{"compound": "gas-phase dissociation Ru(acac)(CO)2⁻ → Ru(acac)(CO)⁻ + CO", "system": "acac: acetylacetonato", "method": "ωB97M-V//ωB97X-D3(BJ)", "remark": "not checked against measurements; a ground state's spin is unsure", "fragmentation energy at 0 K [eV]": 2.74}
{"compound": "gas-phase fragmentation of TeBr2⁺ to Br⁺ and neutral TeBr", "method": "ωB97M-V//ωB97X-D3(BJ)", "remark": "not checked against measurements", "fragmentation energy at 0 K [eV]": 5.06}
{"compound": "gas-phase fragmentation of ZrCl3(NH2)⁺ to Cl⁺ and neutral ZrCl2(NH2)", "method": "ωB97M-V//ωB97X-D3(BJ)", "remark": "not checked against measurements", "fragmentation energy at 0 K [eV]": 8.16}
{"compound": "gas-phase dissociation InHMe⁺ → InH + CH3⁺", "method": "ωB97M-V//ωB97X-D3(BJ)", "remark": "not checked against measurements", "fragmentation energy at 0 K [eV]": 4.67}
{"compound": "gas-phase dissociation HfCp(OH)2⁻ → Hf(OH)2⁻ + Cp", "method": "ωB97M-V//ωB97X-D3(BJ)", "remark": "not checked against measurements", "fragmentation energy at 0 K [eV]": 4.10}
{"compound": "I⁻ + InH2 dissociation channel of isolated InH2I⁻", "method": "ωB97M-V//ωB97X-D3(BJ)", "remark": "not checked against measurements", "fragmentation energy at 0 K [eV]": 1.27}
{"compound": "gas-phase dissociation InMeF⁺ → InF + CH3⁺", "method": "ωB97M-V//ωB97X-D3(BJ)", "remark": "not checked against measurements", "fragmentation energy at 0 K [eV]": 3.09}
{"compound": "gas-phase dissociation ZrCl4(NCMe)⁺ → ZrCl4 + MeCN⁺", "system": "NCMe: acetonitrile", "method": "ωB97M-V//ωB97X-D3(BJ)", "remark": "not checked against measurements", "fragmentation energy at 0 K [eV]": 2.94}
{"compound": "SnCl(OH)2⁻ + Cl dissociation channel of isolated SnCl2(OH)2⁻", "method": "ωB97M-V//ωB97X-D3(BJ)", "remark": "not checked against measurements", "fragmentation energy at 0 K [eV]": 2.21}
{"compound": "gas-phase dissociation SnH2Et⁻ → SnHEt + H⁻", "method": "ωB97M-V//ωB97X-D3(BJ)", "remark": "not checked against measurements", "fragmentation energy at 0 K [eV]": 3.01}
{"compound": "the gas-phase dissociation ZrMeF⁺ → ZrMe + F⁺", "method": "ωB97M-V//ωB97X-D3(BJ)", "remark": "not checked against measurements; a ground state's spin is unsure", "fragmentation energy at 0 K [eV]": 17.50}
{"compound": "gas-phase dissociation HiPr-amd⁺ → CH3CHNHC(CH3)NCH(CH3)2 + CH3⁺", "system": "parent molecule: N,N'-diisopropylacetamidine", "method": "ωB97M-V//ωB97X-D3(BJ)", "remark": "not checked against measurements", "fragmentation energy at 0 K [eV]": 5.61}
{"compound": "gas-phase dissociation AlMe2(NMe2)⁺ → AlMe2⁺ + NMe2", "method": "ωB97M-V//ωB97X-D3(BJ)", "remark": "not checked against measurements", "fragmentation energy at 0 K [eV]": 2.44}
{"compound": "the gas-phase dissociation ScH2⁺ → ScH + H⁺", "method": "ωB97M-V//ωB97X-D3(BJ)", "remark": "not checked against measurements; a ground state's spin is unsure; spin-contaminated", "fragmentation energy at 0 K [eV]": 9.50}
{"compound": "gas-phase formation of OH⁻ from Pd(OH)⁻ by loss of atomic Pd", "method": "ωB97M-V//ωB97X-D3(BJ)", "remark": "not checked against measurements", "fragmentation energy at 0 K [eV]": 1.66}
{"compound": "formation of separated Co(CO)2(NO)⁻ and H2O from the weakly bound fragment complex Co(CO)2(NO)(OH2)⁻ in the gas phase", "method": "ωB97M-V//ωB97X-D3(BJ)", "remark": "not checked against measurements; spin-contaminated", "fragmentation energy at 0 K [eV]": 0.36}
{"compound": "gas-phase dissociation SnH2I⁺ → SnH2⁺ (as loosely held pieces) + I", "method": "ωB97M-V//ωB97X-D3(BJ)", "remark": "not checked against measurements", "fragmentation energy at 0 K [eV]": 1.80}
{"compound": "H⁺ loss from the rearranged gas-phase MoH2Cl⁺ ion to give MoHCl", "method": "ωB97M-V//ωB97X-D3(BJ)", "remark": "not checked against measurements", "fragmentation energy at 0 K [eV]": 7.87}
{"compound": "gas-phase elimination of atomic oxygen from WOF⁺ yielding WF⁺", "method": "ωB97M-V//ωB97X-D3(BJ)", "remark": "not checked against measurements", "fragmentation energy at 0 K [eV]": 6.81}
{"compound": "gas-phase dissociation Ir(EtCp)(C2H4)⁺ → Ir(C2H4) + EtCp⁺", "method": "ωB97M-V//ωB97X-D3(BJ)", "remark": "not checked against measurements; a ground state's spin is unsure", "fragmentation energy at 0 K [eV]": 5.21}
{"compound": "gas-phase dissociation Hf(OMe)4(CO)⁺ → Hf(OMe)4 + CO⁺", "method": "ωB97M-V//ωB97X-D3(BJ)", "remark": "not checked against measurements", "fragmentation energy at 0 K [eV]": 5.62}
{"compound": "gas-phase dissociation Cu(NH2)(acac)⁺ → Cu(acac)⁺ + NH2", "system": "acac: acetylacetonato", "method": "ωB97M-V//ωB97X-D3(BJ)", "remark": "not checked against measurements; a ground state's spin is unsure; spin-contaminated", "fragmentation energy at 0 K [eV]": 2.11}
{"compound": "the gas-phase dissociation RuClBr2⁺ → RuBr2⁺ + Cl", "method": "ωB97M-V//ωB97X-D3(BJ)", "remark": "not checked against measurements; a ground state's spin is unsure", "fragmentation energy at 0 K [eV]": 2.38}
{"compound": "gas-phase dissociation SiH(vinyl)⁺ → Si(vinyl) + H⁺", "method": "ωB97M-V//ωB97X-D3(BJ)", "remark": "not checked against measurements", "fragmentation energy at 0 K [eV]": 8.46}